DFT results

Q: What does LAK on r2SCAN geometries give for a Zn atom (bonded to 4 O; 3.64 Å from the defect) at interstitial H (charge -1; as a hydroxyl; nearest metals In at 2.5 Å, Ga at 2.6 Å, Ga at 2.7 Å, In at 2.8 Å and Ga at 2.9 Å) in am-InGaZnO₄ (remark: such values missed their lab check; a learned potential made the glass; metals trap two of the electrons, and in HSE06 such forms are almost never as stable as charge +1)?
A: The electric quadrupole interaction constant C_Q(⁶⁷Zn) is -22.6 MHz.